Ge3Si4C3 (R3m), at 1.5 GPa by DFT-r2SCAN => relative change in volume ΔV/V_0 -1.294 %
gamma-glycine (C2H5NO2), at 1 GPa by HSE06+D3 => relative change in volume ΔV/V_0 -3.158 %
Lu2BiO2 (I4/mmm), at 4 GPa by DFT-r2SCAN => relative change in volume ΔV/V_0 -4.596 %
tetragonal Cu2Zr8AsP (P4/m), at 5 GPa by DFT-r2SCAN => relative change in volume ΔV/V_0 -3.701 %
hexagonal Al3B5N8 (P-6m2), at 2 GPa by r2SCAN+D3(BJ) => relative change in volume ΔV/V_0 -5.720 %
rhombohedral Sc2C3N6 (R-3c), at 10 GPa by DFT-HSE06 => relative change in volume ΔV/V_0 -12.15 %
BiOF (R-3m), at 9 GPa by DFT-HSE06 => relative change in volume ΔV/V_0 -8.229 %
rhombohedral gallium(III) sulfide (Ga2S3) (R-3m), at 6 GPa by r2SCAN+D3(BJ) => relative change in volume ΔV/V_0 -9.520 %
rhombohedral NiCoGe2Si2 (R3m), at 5 GPa by DFT-r2SCAN => relative change in volume ΔV/V_0 -3.019 %
rhombohedral HfOI2 (R3m), at 0.5 GPa by HSE06+D3 => relative change in volume ΔV/V_0 -2.071 %
rhombohedral TiHf3Se8 (R-3m), at 4.5 GPa by r2SCAN+D3(BJ) => relative change in volume ΔV/V_0 -9.486 %
tetragonal Pd4RuFe3Sc8 (I4/mmm), at 6 GPa by DFT-r2SCAN => relative change in volume ΔV/V_0 -4.194 %
hexagonal tungsten disulfide (WS2) (P-6m2), at 1 GPa by HSE06+D3 => relative change in volume ΔV/V_0 -2.637 %
rhombohedral AgCa2LiCl6 (R3), at 0.5 GPa by DFT-HSE06 => relative change in volume ΔV/V_0 -1.629 %
trigonal Ga2In4Se5S (P3m1), at 4 GPa by HSE06+D3 => relative change in volume ΔV/V_0 -11.04 %
tetragonal In4GeS3 (I4/mmm), at 0.5 GPa by DFT-r2SCAN => relative change in volume ΔV/V_0 -0.725 %
trigonal SnNb3S5Se3 (P3m1), at 1.5 GPa by r2SCAN+rVV10 => relative change in volume ΔV/V_0 -3.563 %
tetragonal NbAl2BaO6 (I-42m), at 2 GPa by DFT-r2SCAN => relative change in volume ΔV/V_0 -1.023 %
hexagonal RuSc6Se2 (P-62m), at 6 GPa by DFT-r2SCAN => relative change in volume ΔV/V_0 -6.205 %
TaRu (P4/mmm), at 8 GPa by DFT-r2SCAN => relative change in volume ΔV/V_0 -2.759 %
tetragonal AgLuS2 (I4_1md), at 1.5 GPa by DFT-HSE06 => relative change in volume ΔV/V_0 -2.168 %
trigonal Cu7Ni5 (P3m1), at 4.5 GPa by DFT-PBEsol => relative change in volume ΔV/V_0 -2.205 %
tetragonal Sn2AgCuPd4 (P4/nmm), at 16 GPa by DFT-r2SCAN => relative change in volume ΔV/V_0 -8.116 %
4H-SnS2 (P63mc), at 2 GPa by r2SCAN+D3(BJ) => relative change in volume ΔV/V_0 -5.513 %
rhombohedral LuCsCl2Br2 (R3m), at 1.5 GPa by DFT-r2SCAN => relative change in volume ΔV/V_0 -5.141 %
tetragonal pentamolybdenum trisilicide, at 4 GPa by DFT-r2SCAN => relative change in volume ΔV/V_0 -1.503 %
rhombohedral boron monoselenide (BSe) (R-3m), at 2 GPa by HSE06+D3 => relative change in volume ΔV/V_0 -6.149 %
trigonal Al2In4NAs5 (P3m1), at 3 GPa by DFT-r2SCAN => relative change in volume ΔV/V_0 -3.926 %
trigonal AlGa5B2N8 (P3m1), at 3 GPa by DFT-HSE06 => relative change in volume ΔV/V_0 -1.312 %
tetragonal Ti3Sr4O10 (I4/mmm), at 6 GPa by DFT-r2SCAN => relative change in volume ΔV/V_0 -3.351 %
Pb5Sn2Se2Te5 (R3m), at 1 GPa by DFT-r2SCAN => relative change in volume ΔV/V_0 -2.040 %
rhombohedral BiIn2Cu (R3m), at 6 GPa by DFT-r2SCAN => relative change in volume ΔV/V_0 -8.380 %